{"compound": "Sc2Se3", "space_group": "C2/m", "method": "PBEsol", "remark": "doubtful", "mean clamped-ion dielectric constant": 10.59, "mean κ_lat (T = 300 K) [W/m-K]": 4.473, "κl,avg (300 K, no isotope scattering) [W/m-K]": 4.547, "polarization-averaged long-wavelength refractive index": 3.254}
{"compound": "tetragonal HfSi₃C₄", "space_group": "P4̄m2, no. 115", "method": "r2SCAN", "remark": "doubtful", "mean clamped-ion dielectric constant": 8.581, "polarization-averaged long-wavelength refractive index": 2.929}